cubic Be6NiO8 (Fm-3m, cubic) | SCAN | hole effective mass m_h* harmonically averaged over directions: 0.992 m_e
monoclinic ScGaAl2N4 (Pm, monoclinic) | LAK | hole effective mass m_h* harmonically averaged over directions: 2.804 m_e
monoclinic Mo4SeS2Te5 (Cm, monoclinic) | GLLB-SC | hole effective mass m_h* harmonically averaged over directions: 1.724 m_e
monoclinic Ti2Ru3BiSb (Cm, monoclinic) | GGA-PBEsol (remark: doubtful: the gap is so narrow that the bands may be inverted) | hole effective mass m_h* harmonically averaged over directions: 0.625 m_e
orthorhombic RbK2I3 (Immm, orthorhombic) | GGA-PBEsol | hole effective mass m_h* harmonically averaged over directions: 1.011 m_e | arithmetic mean of the Voigt and Reuss shear moduli: 5.79 GPa | polycrystalline Young's modulus (Hill): 14.92 GPa | Poisson's ratio from the Hill-averaged bulk and shear moduli: 0.288 | longitudinal wave speed c_L in a polycrystal: 2.408 km s⁻¹
monoclinic Ba2SI2 (C2/m, monoclinic) | r²SCAN+D3(BJ) | hole effective mass m_h* harmonically averaged over directions: 0.846 m_e
tetragonal CaBi2F8 (I4/mmm, tetragonal) | r²SCAN (remark: doubtful) | hole effective mass m_h* harmonically averaged over directions: 3.782 m_e
monoclinic Pb6S5Te (P2/m, monoclinic) | r²SCAN+rVV10 (remark: doubtful) | hole effective mass m_h* harmonically averaged over directions: 0.126 m_e
Ti4CoIr3As4 (P-43m) | r²SCAN+rVV10 | hole effective mass m_h* harmonically averaged over directions: 0.491 m_e
monoclinic SnZnS2 (Cm, monoclinic), two-dimensional (2D) nanosheet, 1-layer | r²SCAN+D3(BJ) | hole effective mass m_h* harmonically averaged over directions: 0.770 m_e
Ga4AlP3As2 (F222) | r²SCAN | hole effective mass m_h* harmonically averaged over directions: 0.216 m_e
trigonal Hf3S5Te (P31m, trigonal), two-dimensional (2D) nanosheet, 4-layer-thick film | r²SCAN+D3(BJ) | hole effective mass m_h* harmonically averaged over directions: 0.276 m_e
rhombohedral ZnAl4As4Se (R3m, rhombohedral) | r²SCAN | hole effective mass m_h* harmonically averaged over directions: 0.335 m_e
SnTeS4 (C2/m) | LDA | hole effective mass m_h* harmonically averaged over directions: 0.617 m_e
tetragonal Au8SiGeO8 (P-4, tetragonal) | GGA-PBEsol | hole effective mass m_h* harmonically averaged over directions: 1.157 m_e | arithmetic mean of the Voigt and Reuss shear moduli: 8.77 GPa | polycrystalline Young's modulus (Hill): 25.45 GPa | highest Γ-point phonon frequency of the simulation cell: 854.9 1/cm | energy relative to the composition-weighted average of Au4SiO4 and Au4GeO4 in their P42/n forms: -0.304 meV/atom | Poisson's ratio from the Hill-averaged bulk and shear moduli: 0.451
monoclinic HfSn4S9Se (Cm, monoclinic), two-dimensional (2D) nanosheet, 1-layer | r²SCAN+D3(BJ)-ATM | hole effective mass m_h* harmonically averaged over directions: 0.314 m_e
Li4S3OH4 (Pm) | GGA-PBEsol | hole effective mass m_h* harmonically averaged over directions: 0.867 m_e | highest Γ-point phonon frequency of the simulation cell: 3589 1/cm
cubic YLuF6 (Fm-3m, cubic) | GGA-PBEsol (remark: doubtful) | hole effective mass m_h* harmonically averaged over directions: 4.308 m_e
tetragonal Al4P2BiAs (I-4, tetragonal) | PBEsol+D3(BJ) | hole effective mass m_h* harmonically averaged over directions: 0.251 m_e | energy relative to the composition-weighted average of Al2PBi and Al2PAs in their I-42d forms: 20.40 meV/atom
tetragonal RbMgAs (P4/nmm, tetragonal) | GGA-PBEsol | hole effective mass m_h* harmonically averaged over directions: 0.592 m_e
tetragonal Ga2GeTe (I-42d, tetragonal) | r²SCAN | hole effective mass m_h* harmonically averaged over directions: 0.096 m_e | arithmetic mean of the Voigt and Reuss shear moduli: 33.19 GPa | polycrystalline Young's modulus (Hill): 82.33 GPa | c11: 84.18 GPa | c12: 37.81 GPa | c13: 36.40 GPa
Mg3Zn2Cd4Se9 (Cm) | GGA-PBEsol | hole effective mass m_h* harmonically averaged over directions: 0.254 m_e | energy relative to the composition-weighted average of MgCd2Se3 and MgZn2Se3 in their P3m1 forms: -0.502 meV/atom
InGa5Se5S (Cm) | r²SCAN+D3(BJ) | hole effective mass m_h* harmonically averaged over directions: 0.323 m_e
monoclinic Mg2NiBr6 (C2/m, monoclinic), two-dimensional (2D) nanosheet, 2-layer-thick film | HSE03 | hole effective mass m_h* harmonically averaged over directions: 0.793 m_e | largest local magnetic moment (spin contribution): 1.643 μB